HSE06 on r²SCAN geometries run on amorphous phase of InGaZnO4 (3 K/ps quench), Ga atom (bonded to 4 O; 3.76 Å from the defect) at an O vacancy (charge 0; the missing O was bonded to 1 In, 1 Ga and 2 Zn; nearest metals Ga at 1.7 Å, Zn at 1.7 Å, In at 2.6 Å, Zn at 2.8 Å and Ga at 3.7 Å) (remark: such values missed their lab check; a learned potential made the glass) finished: C_Q (e²qQ/h) of ⁷¹Ga = 29.3 MHz